{"compound": "Ta4Mo4Si4BC11", "space_group": "P3m1", "method": "DFT-r2SCAN", "lattice parameter along the a axis [angstrom]": 6.387, "c-axis lattice parameter [angstrom]": 8.474}
{"compound": "V5MoFe4", "space_group": "P4/mmm", "system": "(110) surface, 6.2 Å film", "method": "vdW-DF2", "remark": "doubtful", "magnetic moment [μ_B/atom]": 0.16}
{"compound": "zirconium diiodide", "system": "S(I) center (site 1 of 2) in a sheet, 1 out of 24", "method": "DFT-r2SCAN", "remark": "doubtful", "ionization potential [eV]": 4.19}
{"compound": "(110)-oriented NiPt5Fe4 surface", "space_group": "P4/mmm", "system": "7.6 Å thin film", "method": "DFT-PBEsol", "D(E) averaged from about 0.2 eV below to about 0.2 eV above E_F [states/eV per atom]": 1.194, "spin polarisation in the vicinity of the Fermi level [%]": -48.95, "largest atomic spin magnetic moment [Bohr magnetons]": 3.157}
{"compound": "barium digermanide", "space_group": "Pnma", "system": "Tl(Ge) center (site 1 of 3), 1 out of 32", "method": "SevenNet-l3i5 (machine-learned potential)", "energy of substitution [eV]": 0.63}
{"compound": "Ga2Ag3Sr", "space_group": "C2/m", "method": "DFT-r2SCAN", "V/N [Å3/atom]": 21.4}
{"compound": "Pd6LaTe2", "space_group": "I4mm", "method": "DFT-HSE06", "D(E) averaged from about 0.2 eV below to about 0.2 eV above E_F [states/eV per atom]": 0.353}
{"compound": "CaCu2Al2", "space_group": "I4/mmm", "system": "neutral Cu vacancy (4-fold site), 30-atom cell", "method": "DFT-r2SCAN", "mean outward displacement of first-shell atoms from the defect site [angstrom]": -0.425, "largest displacement magnitude among host-lattice atoms [angstrom]": 0.453}
{"compound": "(100)-oriented CoFe3Mn surface", "space_group": "Imm2", "system": "4.8 Å thin film", "method": "DFT-PBEsol", "remark": "doubtful: the cells may differ in a second way, such as a distortion that only some of them made, so their differences needn't come from the stated change", "mean distance to the closest neighbouring atom [angstrom]": 2.360, "film thickness (nucleus to nucleus) [angstrom]": 4.431, "minimum interatomic distance [angstrom]": 2.303}
{"compound": "(110)-oriented Zn2NbMg surface", "space_group": "P4/mmm", "system": "8.3 Å thin film", "method": "r²SCAN+rVV10", "remark": "doubtful", "D(E) averaged from about 0.2 eV below to about 0.2 eV above E_F [states/eV per atom]": 0.506}
{"compound": "HfSeTe", "space_group": "Pm", "method": "HSE06+D3(BJ)", "remark": "doubtful: it includes the strain energy of another functional's geometry", "formation energy [eV atom⁻¹]": -1.23}
{"compound": "AgNiCa2C", "space_group": "P4/mmm", "system": "B(C) center, 1 out of 6", "method": "DFT-r2SCAN", "D(E) averaged from about 0.4 eV below to about 0.4 eV above E_F [states/eV per atom]": 0.361}